## PdSeS (space group Pca21), (100) surface, 5.7 Å film
PET-MAD-S 1.6 (machine-learned potential) results
surface energy: 0.79 J m⁻²